According to PBEsol, As4In8NP3 (R3m) has an energy of mixing from In2PAs and In2NAs in the R3m structure of 16.62 meV/atom.